First-principles data

DFT (LDA) gives Y₂BiO₂ [I4/mmm, no. 139] (-0.75% biaxial strain in the (001) plane) (remark: doubtful) a DOS near EF (about ±0.2 eV) of 0.117 states/eV per atom.